Zr6InC (zirconium indium carbide) (space group R-3), (11-20) surface, film thickness 12.8 Å by r2SCAN+SOC => work function φ 3.47 eV
MoSi2-type Ti2Pd, Pt-for-Pd substitution (Pt_Pd), 11.1% Pt doping by PBEsol => electronic DOS in a window of about ±0.4 eV centered on the Fermi energy 0.757 states/eV per atom
FeCr2Se4 (iron chromium selenide) (space group C2/m), (110) surface, film thickness 13.6 Å by PBEsol => magnetic moment 1.01 μB/atom
YSO (space group Cmce), neutral missing O atom (V_O), 36 atoms per supercell by RS-DDH => calculated widest band gap in the vicinity of the Fermi level 1.435 eV, calculated energy of the lowest unoccupied state relative to the highest occupied state 1.435 eV